Calculated properties

- a-InGaZnO₄ at a low density of 5.24 g/cm³, Zn atom (bonded to 3 O; 3.17 Å from the defect) at an O vacancy holding one H (charge +1; as H on metal; the missing O was bonded to 2 Ga and 1 Zn; nearest metals Ga at 1.9 Å, Zn at 2.7 Å, Ga at 3.1 Å, Zn at 3.2 Å and Ga at 3.3 Å): DFT (r2SCAN) (remark: such values missed their lab check; a learned potential made the glass) ⁶⁷Zn NMR quadrupolar coupling parameter C_Q 47.7 MHz, quadrupolar asymmetry parameter ηQ 0.49
- a-GaZnO (Ga:Zn = 1:2), Zn atom (bonded to 4 O; 3.36 Å from the defect) at interstitial H (charge +1; as a hydroxyl; nearest metals Zn at 2.5 Å, Zn at 2.7 Å, Zn at 2.8 Å, Ga at 2.8 Å and Ga at 3.1 Å): DFT (r2SCAN) (remark: such values missed their lab check; a learned potential made the glass; includes a lasting rearrangement of the glass) ⁶⁷Zn NMR quadrupolar coupling parameter C_Q -21.2 MHz, quadrupolar asymmetry parameter ηQ 0.73
- amorphous In-Ga-Zn oxide (In:Ga:Zn = 1:1:2), Zn atom (bonded to 4 O; 3.58 Å from the defect) at an O vacancy holding one H (charge +1; as H on metal; the missing O was bonded to 1 In, 1 Ga and 2 Zn; nearest metals Zn at 1.6 Å, In at 2.0 Å, Ga at 2.5 Å, Zn at 3.1 Å and Zn at 3.3 Å): LAK on r2SCAN geometries (remark: such values missed their lab check; a learned potential made the glass; includes a lasting rearrangement of the glass) ⁶⁷Zn NMR quadrupolar coupling parameter C_Q 17.4 MHz
- amorphous In-Ga-Zn-O (In:Ga:Zn = 5:1:6), Zn atom (bonded to 4 O; 2.87 Å from the defect) at an O vacancy holding two H (charge +2; as one H on metal and a hydroxyl; the missing O was bonded to 1 In, 1 Ga and 1 Zn; nearest metals Zn at 1.7 Å, Ga at 2.0 Å, In at 2.8 Å, Zn at 3.3 Å and Zn at 3.3 Å): DFT (r2SCAN) (remark: such values missed their lab check; a learned potential made the glass) ⁶⁷Zn NMR quadrupolar coupling parameter C_Q 29.8 MHz, quadrupolar asymmetry parameter ηQ 0.41
- amorphous In-Ga-Zn-O (In:Ga:Zn = 3:1:1), Zn atom (bonded to 4 O; 3.46 Å from the defect) at an O vacancy holding two H (charge 0; as two H on metals; the missing O was bonded to 1 In and 3 Zn; nearest metals Zn at 1.9 Å, Zn at 2.1 Å, In at 2.1 Å, Zn at 2.8 Å and Zn at 3.3 Å): DFT (r2SCAN) (remark: such values missed their lab check; a learned potential made the glass) ⁶⁷Zn NMR quadrupolar coupling parameter C_Q 45.9 MHz, quadrupolar asymmetry parameter ηQ 0.22
- amorphous In-Ga-Zn-O (In:Ga:Zn = 4:2:3), Zn atom (with a share of the trapped electrons; neighbours O at 1.93, 1.95 and 2.08 Å; nearest metal Ga at 2.53 Å; 1.68 Å from the defect) at an O vacancy (charge 0; the missing O was bonded to 1 In, 1 Ga and 1 Zn; nearest metals Ga at 1.6 Å, Zn at 1.7 Å, In at 2.3 Å, In at 3.0 Å and Zn at 3.1 Å): LAK on r2SCAN geometries (remark: such values missed their lab check; a learned potential made the glass) ⁶⁷Zn NMR quadrupolar coupling parameter C_Q 16.9 MHz, quadrupolar asymmetry parameter ηQ 0.28
- amorphous In-Ga-Zn-O (In:Ga:Zn = 3:1:2), Zn atom (bonded to 4 O at 1.91 to 2.05 Å), defect-free, melt-quenched sample 7: r2SCAN with semicore states (remark: such values missed their lab check; a learned potential made the glass) ⁶⁷Zn NMR quadrupolar coupling parameter C_Q 33.9 MHz
- amorphous In-Ga-Zn-O (In:Ga:Zn = 4:1:1), Zn atom (bonded to 4 O at 1.94 to 2.03 Å), defect-free, melt-quenched sample 3: HSE06 on r2SCAN geometries (remark: such values missed their lab check; a learned potential made the glass) ⁶⁷Zn NMR quadrupolar coupling parameter C_Q 22.8 MHz
- amorphous In-Ga-Zn-O (In:Ga:Zn = 1:3:2), Zn atom (bonded to 5 O at 1.93 to 2.38 Å), defect-free, melt-quenched sample 3: HSE06 on r2SCAN geometries (remark: such values missed their lab check; a learned potential made the glass) ⁶⁷Zn NMR quadrupolar coupling parameter C_Q 17.5 MHz
- amorphous In-Ga-Zn-O (In:Ga:Zn = 2:2:1), Zn atom (bonded to 5 O at 1.99 to 2.44 Å), defect-free, melt-quenched sample 6: LAK on r2SCAN geometries (remark: such values missed their lab check; a learned potential made the glass) ⁶⁷Zn NMR quadrupolar coupling parameter C_Q -16.9 MHz
- a-InZnO (In:Zn = 1:3), Zn atom (bonded to 4 O; 3.46 Å from the defect) (the higher in coupling of 2 such) at an O vacancy holding one H (charge +1; as H on metal; the missing O was bonded to 2 In and 1 Zn; nearest metals Zn at 1.8 Å, In at 2.1 Å, Zn at 2.7 Å, In at 2.7 Å and Zn at 2.9 Å): HSE06 on r2SCAN geometries (remark: such values missed their lab check; a learned potential made the glass; includes a lasting rearrangement of the glass) ⁶⁷Zn NMR quadrupolar coupling parameter C_Q 47.1 MHz
- a-InZnO (In:Zn = 1:5), Zn atom (bonded to 4 O; 2.28 Å from the defect) at interstitial H (charge -1; as a hydroxyl; nearest metals Zn at 2.3 Å, Zn at 2.4 Å, Zn at 2.4 Å, Zn at 2.5 Å and In at 2.8 Å): LAK on r2SCAN geometries (remark: such values missed their lab check; a learned potential made the glass; it may ionize in a larger cell; metals trap two of the electrons, and in HSE06 such forms are almost never as stable as charge +1) ⁶⁷Zn NMR quadrupolar coupling parameter C_Q -8.0 MHz